Simulation summary

Q: What does LDA give for N<sub>2</sub>ScY (P4/mmm, No. 123)?
A: The bulk modulus is 199 GPa.